DFT results

[RPA@PBEsol//r²SCAN+rVV10] HfCl4 adsorbate on Si(111) with a complete Si–Cl termination layer, associative (non-dissociative) adsorption at 0.87 nm⁻² (remark: not checked against measurements): adsorption energy (negative if bound) = -0.29 eV
[RPBE-D3//r²SCAN+rVV10] pyridine adsorbed on bare bixbyite In2O3(111), associative (non-dissociative) adsorption at 0.56 nm⁻²: adsorption energy (negative if bound) = -1.07 eV